First-principles data

crystal; space group; theory; remark; E_f [eV/atom]
rhombohedral Bi2Pd3O2; R-3m; PBEsol; -; -0.27
monoclinic Li2GeS3; Cc; r2SCAN; -; -1.05
tetragonal CdCsSb; P4/nmm; WC; -; -0.41
MgHfO3; P4mm; LDA; -; -3.24
hexagonal ReAsF; P-6m2; PBE+D3(BJ); -; -0.11
rhombohedral CrZrCSi; R3m; PET-OMat-S (machine-learned potential); -; -0.30
trigonal ReWSSe3; P3m1; r2SCAN; doubtful: it includes the strain energy of another functional's geometry; -0.40
tetragonal SnZnO2; P4mm; PBE+D3(BJ); -; -1.15
TaSnS4; P-6m2; r²SCAN+D3(BJ); -; -0.74
Pd3Nb2S8; Pbam; PBE; -; -0.73
monoclinic Al5ScN6; C2/m; PBEsol; -; -1.47
TiMo7; P2/m; PET-OMAD-S (machine-learned potential); -; -0.07
rhombohedral Al2BiLaO6; R32; LDA; -; -2.97
HfZrTa2S8; P2/m; PBE+D3(BJ); -; -1.38
CoTlFeO4; Pnma; PBE+U; -; -1.28
cubic perovskite SnPbO3; Pm-3m; r2SCAN; doubtful: it includes the strain energy of another functional's geometry; -1.55